DFT results

crystal, system, method, remark, O K-edge absorption intensity at the top of peak 1 of 2 (as a cross section) [Mb], "σ_peak (O K-edge, 2nd of 2 peaks) [Mb]"
low-density non-crystalline InGaZnO4 (mass density 5.24 g/cm³), "O atom (neighbours Ga at 1.87 Å (which has 4 O), In at 2.06 Å (4 O), Zn at 2.14 Å (4 O); 2.46 Å from the defect) at an O vacancy (charge +2; the missing O was bonded to 2 Ga and 1 Zn; nearest metals Zn at 1.7 Å, Ga at 2.6 Å, Ga at 2.8 Å, Ga at 3.6 Å and Ga at 3.7 Å), 1 eV broadening, energies calibrated against the measured ZnO peak", r2SCAN with half a core hole, not checked against measurements; a learned potential made the glass; includes a lasting rearrangement of the glass, 1.26, 0.50